First-principles data

[PBE] Ag2FeO4 (#70): net magnetization = 0.0 μB/atom
[r²SCAN+rVV10] CIPSe (#163): mass density = 5.07 g cm⁻³, formation energy with respect to competing phases = 10 meV per atom, cohesive energy = 3.30 eV/atom